Simulation summary

r2SCAN with HSE06 band edges gives a Co_Ti center in Pb2ZrTiO6 (R3m, no. 160) (in the growth that favours it most, with chemical potentials relative to the elements of -1.77 eV for Co and -8.05 eV for Ti) (remark: not converged with the cell's size; not checked against measurements) a defect formation energy of the +4 charge state for E_F at the valence band edge of -0.33 eV.
r2SCAN+rVV10 predicts that Zr(NMe2)4 adsorbed on aminated monoclinic HfO2(001), with 3.8 bridging NH2 and 3.8 bridging OH per nm² (coverage 0.95 per nm², intact) (remark: partly dissociated, with a bond stretched by over 18%; the surface is metastable, as it has a lower form) has a shortest Zr(adsorbate)-N(surface) bond length of 2.80 Å, a shortest N(adsorbate)-Hf(surface) bond length of 2.38 Å, a shortest Zr(adsorbate)-O(surface) bond length of 2.14 Å, a largest Δd(Zr-N) on adsorption of 0.380 Å, a largest Δd(C-N) on adsorption of 0.028 Å and a largest Δd(C-H) on adsorption of -0.012 Å.
rev-vdW-DF2 gives solid Pb(C13H22NS2)2 (C13H22NS2 has SMILES S=C([S-])N(C1CCCCC1)C1CCCCC1) (molecular crystal, space group P21/c, 4 formula units per primitive cell) (remark: this method missed its lab check on differences between like compounds; this functional's sublimation energies depend on the pseudopotentials) an electronic sublimation energy (no vibrational corrections) of 219.0 kJ/mol, a sublimation enthalpy at 298 K, estimated as the static lattice energy magnitude minus 2RT of 214.1 kJ/mol, a static sublimation energy without molecular relaxation of 231.1 kJ/mol and a negative of the monomer deformation energy in the crystal (−E_def) of -12.1 kJ/mol.
r2SCAN on r2SCAN+rVV10 geometries gives a C atom (in C4H10GaO3; bonded to 3 H and C) of the adsorbed product of the step O-GaEt2* + O3 → O-GaEt(CH2CH2-OOOH)* (earlier: GaEt3 binds at O-H and loses Et as C2H6) on α-cristobalite SiO2(101) surface with 4.9 single silanol groups per nm² (coverage 0.61 per nm²) (remark: the product may have lower forms) a net Bader charge of the carbon atom in the ground state of 0.05 e, a Bader charge of C with the core hole (hole charge included) of -1.07 e and a core-hole-induced increase in the adsorbate's Bader electron count (overestimates CT) of 0.08.
harmonic transition-state theory on optB88-vdW//rev-vdW-DF2 predicts that the reaction Al(C2H5)3* → Al(C2H5)2* + C2H5* on Al-terminated Al3Ta(110) precovered with 7.2 CH3 per nm² (1.4 nm² cell) (remark: the same calculation in rev-vdW-DF2 missed its lab check on clean surfaces' barriers; it may split as it lands; the layer has a lower arrangement that the search missed; only an estimate, as no saddle converged; may be too fast, as any rise to the separated fragments isn't counted) has a log10 k_fwd (s⁻¹) at 200 °C of -9.2, a log10 k_fwd (s⁻¹) at 300 °C of -5.8 and a log10 k_fwd (s⁻¹) at 400 °C of -3.4.
HSE06 on r2SCAN+rVV10 geometries predicts that cubic rocksalt (B1) GaN with magnesium and tantalum substituting 16.7% and 8.33% of the cations, respectively (stress-free, one quasi-random Ga36Mg8Ta4N48 cell) (remark: this method missed its lab check) has a calculated band gap (counting any defect levels) of 2.92 eV.
ωB97M-V/SMD//B3LYP-D4 predicts that the first intermediate in the aqueous cleavage of the Ge-Ge bond of Ge(GeH3)(OH)2-GeH3 (a cluster model of germanium) by F⁻ (2 further explicit waters, etchant at 1 mol/L, associative path; at this point: adduct) has a Wiberg bond order (WBO) of the germanium–germanium bond to the leaving group of 0.92, an intrinsic atomic orbital (IAO) charge on the Ge center of 0.97 e, a charge of the departing Ge atom in the intrinsic atomic orbital basis of 0.23 e and a Ge–F Wiberg index for the newly created bond of 0.32.
optB88-vdW//rev-vdW-DF2 predicts that Si2H6 adsorbed on Si-terminated IrSi(011) (axes b < a < c) precovered with 4.4 PF3 per nm² (1.57 nm² cell) (remark: the same calculation in rev-vdW-DF2 missed its lab check on clean surfaces) has an E_ad (negative = bound) of -0.48 eV.
hybrid DFT (HSE06) predicts that one H atom captured by and sitting in an O vacancy of amorphous SnO2 (mean over 4 sites with 3 Sn around the site) (remark: a learned potential made the glass; not checked against measurements; in r2SCAN it would probably ionise first at some sites) has a minimum one-step diffusion barrier for H hopping between metal neighbors in the +1 charge state of 1.22 eV.
DFT (r2SCAN) gives SiC (P6_3mc, no. 186) (6H polytype, in tension along [10-10], other stresses relaxed) a lowest vibrational frequency of a small supercell strained 15% in tension (rigid translations removed, imaginary shown as negative) of 2.27 THz.
RPBE gives Al substitution for Mo at the (112)[1-10] symmetric tilt GB in C11b-type MoSi2 (one solute atom per 0.82 nm²) (remark: not checked against measurements) an energy change on moving the solute from a substitutional site in bulk MoSi2 to the most stable segregation site of -1.13 eV.
r2SCAN with a full core hole gives an O atom (neighbours Zn at 1.92 Å (which has 4 O), Zn at 1.92 Å (4 O), Zn at 1.96 Å (4 O), In at 2.15 Å (6 O); 2.64 Å from the defect) at an O vacancy (charge +2; the missing O was bonded to 1 Ga and 2 Zn; nearest metals Zn at 2.3 Å, Zn at 2.4 Å, Ga at 2.5 Å, Zn at 2.9 Å and Ga at 3.0 Å) in amorphous phase of In-Ga-Zn-O with 1:3:6 cation stoichiometry (1 eV broadening, energy scale calibrated to ZnO's measured peak) (remark: such values missed their lab check; a learned potential made the glass) an E_onset (O K-edge, σ = 0.25 Mb) of 532.19 eV, an O K-edge XAS intensity-weighted average energy (IWAE, 528–548 eV) of 538.69 eV, an O K-edge XAS peak position (1st of 3 peaks) of 533.4 eV, an O K-edge photoabsorption peak location (no. 2 of 3) of 536.4 eV and an O K-edge photoabsorption peak location (no. 3 of 3) of 539.3 eV.
harmonic transition-state theory on RPBE//rev-vdW-DF2 gives the elementary step C2H5* + * → C2H4* + H* on Ir(100) a log10 k_fwd (s⁻¹) at 200 °C of 9.1, a log10 k_fwd (s⁻¹) at 300 °C of 9.6, a log10 k_fwd (s⁻¹) at 400 °C of 10.0 and a log10 of the backward rate constant in site⁻¹ s⁻¹ at 300 °C and unit coverages of 5.8.
RPBE//rev-vdW-DF2 gives the reaction SiH3CH3* → SiH2CH3* + H* on Si-terminated CoSi2(111) precovered with 3.4 acac per nm² (1.49 nm² cell, acac: acetylacetonate) (remark: the surface itself rearranges; the layer has a lower arrangement that the search missed; the reactant is unbound in this method, so this means little) an E_a from the adsorbed reactant of 2.21 eV.
DFT (r2SCAN) predicts that Cu (Fm-3m, no. 225) (in shear on (111) along [1-10], other stresses relaxed) (remark: not checked against measurements) has an engineering shear strain γ_m corresponding to the stress maximum of 12.2 %.
harmonic transition-state theory on rev-vdW-DF2 predicts that the reaction CH3OH* → CH3* + OH* on Ru(10-15) precovered with 1.2 chd per nm² (1.69 nm² cell, chd: 1,3-cyclohexadiene) (remark: this method missed its lab check on clean surfaces' barriers) has a log10 k_fwd (s⁻¹) at 200 °C of -0.8, a log10 k_fwd (s⁻¹) at 300 °C of 1.7, a log10 k_fwd (s⁻¹) at 400 °C of 3.5, a log10 of the backward rate constant in site⁻¹ s⁻¹ at 300 °C and unit coverages of -9.8 and a log₁₀ of the reaction probability per gas-surface collision at 300 °C, without blocking by the layer of -7.8.
hybrid DFT (HSE06) predicts that the Be_C–S_C center in diamond (C) (charge -1, spin 1/2, about Cs symmetry, nucleus: Be with 3 C at 1.61 Å and 1 S at 1.76 Å, part of the defect, 1.76 Å from the atom with the most spin) has an atomic p spin population ρ_p (PAW sphere) of -0.006 electrons.
rev-vdW-DF2 predicts that the reaction cyclo[CH2CH2CHCHCH]* → CpH* + H* on Al/Cu-terminated θ-CuAl2(101) (remark: this method missed its lab check) has an E_a from the adsorbed reactant of 0.86 eV.
a mean-field microkinetic model on optB88-vdW//rev-vdW-DF2 (worse than guessing on published processes) predicts that thermal ALD of Co on Co(0001) from Co(CH2CHCH2)(CO)3, then H2O (doses: 10 Pa for 2 s then 100 Pa for 10 s, with 5 s purges) (remark: this model missed its lab check; the model has no sink for the precursor's carbon, so any that stays limits growth; saturation is unsure, as dense layers rebuild the surface; self-limited growth) has a net GPC (Co, 300 °C) of 6.0 atoms/nm² and a net GPC (Co, 400 °C) of 6.9 atoms/nm².
r2SCAN+rVV10 gives one Na atom on unsupported 1H-MoS2 monolayer at 4% biaxial tensile strain with a closest pair of S vacancies split between the two faces (remark: this method missed its lab check; the highest hop lies on one face, not in the crossing) a transition-state energy relative to the isolated atom, for passage through the sheet of 0.03 eV, an E_TS for penetration vs. bulk Na of 1.16 eV and a ΔE_TS for passing through the sheet (ref. adatom on pristine sheet) of 2.17 eV.
r2SCAN-D4//ωB97X-D3(BJ) gives the gas-phase dissociative ionization e⁻ + Rh(NMe2)2 → Rh(NMe2) + NMe2⁺ (rearranged) + 2 e⁻ (remark: not checked against measurements) a thermochemical threshold at 0 K of 8.73 eV.
DLPNO-CCSD(T)/CBS//B3LYP-D4 plus ωB97M-V/SMD solvation predicts that hydrolysis of the Al–P bond in the AlP cluster model Al(OH)2(H2O)-PH2 by H2O in aqueous solution (3 further explicit waters, in pure water, an alternative to the lowest path found, hydrolysis) (remark: this method missed its lab check; the metal has fewer neighbors than in many solids, so may react far more easily than its film; the metal may hold too few waters; ωB97M-V's barriers on metals are below measured ones) has a free energy of activation ΔG_act (25 °C, max. rise from reactants or any prior minimum) of 51.3 kJ/mol.
harmonic transition-state theory on RPBE//rev-vdW-DF2 gives the reaction Mo(CH2CHCH2)Cp(CO)2* → Mo(cyclo[CCHCHCHCH])(CH2CHCH2)(CO)2* + H* on Mo(321) precovered with 10.8 NH per nm² (1.67 nm² cell) (remark: the barrier may be far too high, as the top wasn't joined to the reactant; any barrier to entering the layer is left out; no saddle, as the path falls straight to the products; may be too fast, as any rise to the separated fragments isn't counted) a log₁₀ of the reaction probability per gas-surface collision at 300 °C, without blocking by the layer of -22.8.
RPBE on r2SCAN geometries gives vacancy-assisted diffusion of substitutional silver on nitrogen sites in TiTaN2 (I4_1/amd, no. 141) (an ordered alloy) (remark: the same calculation in r2SCAN missed its lab check; diffusion in real samples may be far faster) an equilibrium-vacancy diffusion activation energy with the chemical potential set by N2 of 3.57 eV.